Computed values

When the O$_\text{i}$–O$_\text{i}$ complex in ferroelectric orthorhombic hafnium oxide (charge -4, at a 3-fold site of O, C1 symmetry, local vibrational mode: the only one found about its light atoms) is calculated with PBEsol at r2SCAN's lattice (remark: its lab check passed, but had no case like this; may lie within the host's longitudinal optical band), the harmonic frequency ω is 799 1/cm. When the NiSi(010) surface step CH$_{3}$CH$_{2}$CH$_{2}$C(ad) → CH$_{3}$CH$_{2}$CHC(ad) + H(ad) (Ni/Si-terminated, cell edges b < a < c) is calculated with harmonic transition-state theory on RPBE//rev-vdW-DF2, the log10 of the rate constant of the forward reaction in s⁻¹ at 200 °C is 6.7, the log10 of the rate constant of the forward reaction in s⁻¹ at 300 °C is 7.7, the log10 of the rate constant of the forward reaction in s⁻¹ at 400 °C is 8.5 and the log10 of the reverse rate constant in s⁻¹ at 300 °C, per site at unit coverages is 6.5. We ran HSE06 ΔSCF on r2SCAN+rVV10 geometries on a Si atom (in H2ISi; bonded to 2 H and I, and to N of the surface) of reacted SiH2I2 (split into H2ISi (on Al and N) and I (on Al)) on clean AlN(10$\bar{1}$0) (coverage 1.08 per nm²) (remark: its lab check passed, but had no case like this; other products may be lower) and found that its Si 2p3/2 BE (vs. E$_{vac}$ of the adsorbate-free surface, one-point calibration to experiment) is 106.44 eV. When Cd on Ga's site next to a vacancy of Ga in wurtzite GaN in P63mc (net spin 1 μB at charge +1 and 0 μB at charge 0) is calculated with r2SCAN meta-GGA (remark: the same atoms are lower as another defect; such energies were too low in their lab check), the vertical emission energy for radiative electron capture at charge state +1 is 1.28 eV, the vertical photoionization energy for electron emission from charge state 0 is 2.16 eV, the vertical emission energy for radiative capture of a hole by the defect in charge state 0 is 0.21 eV and the vertical photoionization energy for hole emission from charge state +1 is 1.09 eV. When an O atom (bonded to 3 In; 3.21 Å from the defect) at interstitial H (charge -1; as H on metal; nearest metals Ga at 1.6 Å, Ga at 2.9 Å, In at 2.9 Å, In at 3.0 Å and Ga at 3.2 Å) in amorphous In-Ga oxide (In:Ga = 3:1) is calculated with r2SCAN meta-GGA (remark: such values missed their lab check; a learned potential made the glass; usually not the lowest form at this charge), the electric quadrupole coupling constant C_Q of the O-17 nucleus is 5.13 MHz and the quadrupolar asymmetry parameter η$_{Q}$ is 0.40. We ran HISS on interstitial H in amorphous In-Al-Zn oxide (In:Al:Zn = 3:1:2) (154-atom sample no. 3) (remark: a learned potential made the glass; the activation energy is too high, to judge by measurements on In-Ga-Zn oxides) and found that its long-range migration barrier from the lowest-energy site, charge state +1 is 1.66 eV. When γ-InSe (R3m) with Sn on 6.25% of the In sites (1.1×10²¹ cm⁻³) (bulk layered crystal, periodic array of neutral dopants, site beside 3 Se and 1 In (in its layer's upper half, along z), at the undoped r2SCAN+rVV10 lattice, site symmetry 3m) is calculated with r2SCAN+rVV10 (remark: not checked against measurements; another form is close in energy, and other methods may prefer it), the relative change in lattice parameter c on relaxing the cell is 0.145 %, the lattice strain ε$_{⊥c}$ for an unconstrained cell is 0.307 %, the ratio of linear lattice strain to dopant concentration, ε/N is 2.38 Å^3 and the calculated shift in band-gap energy when only the dopants' lattice strain is included is -0.039 eV. We ran HISS on the Ge$_\text{La}$ defect in hexagonal lanthanum oxide (net spin 1 μB at charge -2 and 0 μB at charge -3) (remark: one charge is never the lowest (negative U); it has rearranged away from the named sites; such values missed their lab check) and found that its Franck–Condon relaxation energy in charge state -2 after a vertical transition from charge state -3 is 0.95 eV, its Huang–Rhys S of the final charge state -2 after a vertical transition at the geometry of charge state -3 is 37, its ħω_eff, charge state q = -2, along the -2/-3 configuration coordinate is 20 meV, its Franck–Condon relaxation energy in charge state -3 after a vertical transition from charge state -2 is 1.00 eV, its Huang–Rhys S of the final charge state -3 after a vertical transition at the geometry of charge state -2 is 36 and its ħω_eff, charge state q = -3, along the -2/-3 configuration coordinate is 22 meV. We ran r2SCAN with a full core hole on an O atom (neighbours Ga at 1.93 Å (which has 6 O), In at 2.09 Å (5 O), In at 2.12 Å (6 O)) in a-In-Ga-O (cation ratio In:Ga = 1:1) (defect-free, quenched sample 5, 1 eV broadening, energy scale calibrated to ZnO's measured peak) (remark: such values missed their lab check; a learned potential made the glass) and found that its O K-edge XANES onset energy at σ = 0.25 Mb is 531.36 eV, its O K-edge absorption centroid position in the 528–548 eV window is 538.35 eV, its photon energy of the 1st of 2 absorption maxima at the oxygen K edge is 533.8 eV and its hν at the 2nd of 2 O K-edge absorption maxima is 539.2 eV. When the transition state in the aqueous cleavage of the Si-Ge bond of SiH2(GeH3)-GeH3 (a cluster model of SiGe) by water (no further explicit waters, etchant at 1 mol/L, direct path with no adduct; at this point: Si-O forms, Si-Ge breaks and H transfer) is calculated with B3LYP-D4/C-PCM, the d(Si–Ge) for the bond to the leaving group is 3.074 Å, the magnitude of the unstable-mode frequency is 198 1/cm, the r(Si–O, forming) is 1.820 Å and the angle between the forming bond and the leaving-group bond is 75 °. When the Fe$_\text{Ti}$ defect in anatase titanium dioxide in I4$_{1}$/amd, tetragonal (net spin 4 μB at charge +2 and 3 μB at charge +1) is calculated with HSE06 + one-dimensional multiphonon theory (remark: the same atoms are lower as another defect; the spin is unsure; the carrier changes its orbital on the way; from an extrapolated curve; other routes probably dominate; such values missed their lab check badly, and real capture can be far faster), the electron capture cross-section σ$_{n}$ at 300 K via direct multiphonon emission, defect charge q = +2 before capture is 2.6e-21 cm², the electron capture cross-section σ$_{n}$ at 150 K via direct multiphonon emission, defect charge q = +2 before capture is 4.9e-22 cm², the electron capture cross-section σ$_{n}$ at 450 K via direct multiphonon emission, defect charge q = +2 before capture is 1.8e-20 cm², the electron capture coefficient C$_{n}$ at 300 K by direct multiphonon capture, initial charge state +2 is 3.2e-14 cm³/s and the local Arrhenius activation energy of the electron-capture cross-section σ$_{n}$ at about 300 K, trap charge +2 before capture is 0.10 eV. We ran r2SCAN meta-GGA on cleavage fracture on a (0001) plane decorated with Cd_Ru substitutional defects in Ru (ruthenium) in P6$_{3}$/mmc, hexagonal (3.95 Cd per nm² or 1 per 4 primitive cells of the plane, neutral cell, cut between atomic planes 2.13 Å apart) (remark: r2SCAN probably overstates the clean faces' magnetism) and found that its largest magnetic moment on any atom after complete rigid separation is 0.54 Bohr magnetons. When the band of the symmetric stretch of H bonded to B and Mo (mixed with the antisymmetric stretch of H bonded to B and Mo; the 2nd highest in wavenumber of 3 such; one mode per cell) at the reacting site after the step BH3 → BH2* + H* on bare Mo(110) (1.1 nm² cell) is calculated with r2SCAN+rVV10 (remark: the product may have lower forms), the relative contribution of the named vibration to the band is 69 %. We ran r2SCAN on r2SCAN+rVV10 geometries on the reaction Ge-Se + H2O → Ge-OH + H-Se of one molecule with one Ge-Se bond in amorphous GeSe2 (at one 2.4 Å bond picked as typical, with the attacked Ge bonded to 4 Se, and the leaving Se to 2 Ge at an angle of 101° to the bond) (remark: the same calculation in r2SCAN+rVV10 missed its lab check on reaction energies; a learned potential made the glass) and found that its ΔE$_{r}$ with respect to the isolated gas molecule and the empty glass host (exothermic if < 0) is 0.64 eV. When a hydroxyl's O at interstitial H (charge +1) in a-In–Ga–Zn–O with cation ratio In:Ga:Zn = 1:4:1 is calculated with HSE06 ΔSCF on r2SCAN geometries (remark: a learned potential made the glass; some sites include a lasting rearrangement of the glass), the 1σ spread of the O 1s core-level binding-energy shift over 32 sites is 0.38 eV. We ran r2SCAN meta-GGA on an O atom (bonded to 1 In, 1 Ga and 1 Zn; 2.38 Å from the defect) at an O vacancy holding two H (charge +2; as one H on metal and a hydroxyl; the missing O was bonded to 2 In, 1 Ga and 1 Zn; nearest metals Zn at 2.0 Å, In at 2.2 Å, In at 2.3 Å, Ga at 2.5 Å and In at 3.4 Å) in a-In–Ga–Zn–O with cation ratio In:Ga:Zn = 1:2:1 (remark: such values missed their lab check; a learned potential made the glass; the sign means little, as η is near 1) and found that its electric quadrupole coupling constant C_Q of the O-17 nucleus is 3.92 MHz and its quadrupolar asymmetry parameter η$_{Q}$ is 1.